* Fe<sub>7</sub>Al<sub>4</sub>Ge<sub>6</sub> (Im-3m), silicon replacing aluminum, 1 of 8 replaced: r²SCAN (remark: doubtful) density of electronic states g(E) within roughly 0.4 eV on either side of the Fermi level 0.382 states/eV per atom, spin polarization ratio near the Fermi energy -52.87 %, total spin moment per cell 17.7 Bohr magnetons, largest single-site spin moment (m<sub>max</sub>) 2.023 Bohr magnetons
* YNb<sub>2</sub>Ru<sub>3</sub> (P4/mmm): HSE12 density of electronic states g(E) within roughly 0.2 eV on either side of the Fermi level 0.514 states/eV per atom
* MgScPt (P31m), silver replacing magnesium, 1 of 9 replaced: PBEsol substitutional energy 0.41 eV
* Cu<sub>2</sub>GeTe<sub>3</sub>, (010) surface slab, thickness ≈ 13 Å: BEEF-vdW density of electronic states g(E) within roughly 0.2 eV on either side of the Fermi level 0.175 states/eV per atom
* Hf<sub>3</sub>Pd<sub>4</sub>Bi<sub>2</sub>Sb<sub>2</sub> (Fmm2), vanadium replacing hafnium (site 2 of 2), 1 of 9 replaced: PBEsol+DMFT maximum long-time d-shell magnetic moment in the paramagnetic phase 2.773 Bohr magnetons, maximum equal-time d-shell moment 3.261 Bohr magnetons
* CaNi<sub>4</sub>Si<sub>6</sub> (I-42m), (001) surface plane, slab thickness = 8.4 Å: r²SCAN vacuum work function 4.54 eV
* AmAs (Fm-3m): r²SCAN bulk modulus 62 GPa
* SrCoTeO<sub>5</sub> (C2/c): SevenNet-l3i5 (machine-learned potential) frequency of the lowest Γ-point optical mode (negative values denote imaginary frequencies) 41.97 cm-1
* Ba<sub>2</sub>HgPSb (P-1): PBEsol calculated E<sub>LUMO</sub> − E<sub>HOMO</sub> 0.168 eV
* La<sub>8</sub>PtAs<sub>3</sub>Te<sub>4</sub> (R-3m), neutral arsenic vacancy, 32-atom host supercell: r²SCAN mean outward relaxation of the nearest neighbours around the defect 0.043 Å, greatest distance moved by any host atom 0.138 Å
* Ga5AlNP5 (Pm), neutral Ga vacancy (site 5 of 5), 24-atom cell: PBEsol (remark: doubtful) total spin moment per cell 0.987 Bohr magnetons
* SrTa4O11 (P6322), Mn substituting for Ta (site 2 of 2), 1 in 8: r²SCAN substitutional energy 6.64 eV
* CaHgI2 (R-3m): r2SCAN+SOC hole effective mass (harmonic mean over directions) 2.415 mₑ
* Mg<sub>3</sub>RhPt<sub>2</sub> (P-3m1), neutral rhodium vacancy, 48-atom host supercell: OFR2 density of electronic states g(E) within roughly 0.4 eV on either side of the Fermi level 0.260 states/eV per atom
* Li<sub>2</sub>CaBr<sub>4</sub> (C2/m), sulfur replacing bromine (3-fold site), 1 of 20 replaced: r²SCAN total spin moment per cell 1 Bohr magnetons, largest single-site spin moment (m<sub>max</sub>) 0.649 Bohr magnetons
* Nb<sub>3</sub>V (Fm-3m), (110) surface plane, slab thickness = 9.1 Å: optB88-vdW density of electronic states g(E) within roughly 0.2 eV on either side of the Fermi level 1.437 states/eV per atom
* HfTi<sub>4</sub>NbN<sub>6</sub> (P4mm): r2SCAN+SOC density of electronic states g(E) within roughly 0.4 eV on either side of the Fermi level 0.402 states/eV per atom
* PdNi<sub>7</sub>Ge<sub>2</sub>Si<sub>6</sub> (Pm), neutral germanium-on-nickel antisite defect (next to 2 Ni, 2 Pd and 6 Si), 32-atom host supercell: HSE06 density of electronic states g(E) within roughly 0.4 eV on either side of the Fermi level 0.261 states/eV per atom
* Ta<sub>4</sub>Pt<sub>4</sub>SiGe<sub>3</sub> (Cm): MACE-MPA-0 (machine-learned potential) average volume per atom 16.5 A^3/atom
* YFeC (P4<sub>2</sub>/mmc), lanthanum replacing yttrium, 1 of 8 replaced: r2SCAN+rVV10 substitutional energy 0.79 eV
* ZnCd<sub>4</sub>Se<sub>5</sub> (I-4): PBEsol+D3 onset energy of strong light absorption (abs. coeff. 10/μm) 2.243 eV, 589 nm reflectivity 25.59 %, index of refraction at 589 nm 2.984, extinction coefficient at 589 nm 0.411, index of refraction at 193 nm 2.061, extinction coefficient at 193 nm 1.601
* MgLu<sub>2</sub>Ge<sub>2</sub> (P4/mbm), gallium replacing germanium, 1 of 12 replaced: r²SCAN density of electronic states g(E) within roughly 0.4 eV on either side of the Fermi level 0.292 states/eV per atom
* MgHg2Te3 (Imm2): HSE06 a 4.631 Å, unit-cell parameter b 13.84 Å, lattice constant c 6.514 Å, mass per unit volume 6.428 g/cm^3, average nearest-neighbour interatomic distance 2.812 Å, minimum nearest-neighbour distance 2.795 Å
* TaW<sub>3</sub>S<sub>7</sub>Te (P1), bromine replacing sulfur (site 3 of 7), 1 of 14 replaced: MACE-MPA-0 (machine-learned potential) (remark: doubtful: it includes the strain energy of another functional's geometry) substitutional energy 0.72 eV